DFT results

HgCdBe$_6$S$_8$ (#216); PBEsol+D3(BJ) (remark: doubtful: it includes the strain energy of another functional's geometry); mixing energy relative to Be$_3$HgS$_4$ and Be$_3$CdS$_4$ in the P-43m structure 0.093 meV/atom